Calculated properties

At the DFT (r2SCAN) level, hexagonal Fe-Ni compound Fe3Ni13 (P-6m2, No. 187) shows a V/N of 11 Å³ per atom.